Crystal & Symmetry & Case & Functional & Volume [Å³ per atom] \\
\hline
(Ga$_{0.875}$Ag$_{0.125}$)$_2$O$_3$ & C2/m & random alloy & r²SCAN & 10.8 \\
ZrRh$_{0.25}$Co$_{0.75}$P & Pnma & random alloy & r²SCAN & 14.2 \\
La$_{0.625}$Sc$_{0.375}$VO$_4$ & I4$_1$/amd & random alloy & r²SCAN & 13.9 \\
tetragonal Zr$_2$GeAsTe$_2$ & P$\bar{4}$m2 & - & r2SCAN+rVV10 & 23.7 \\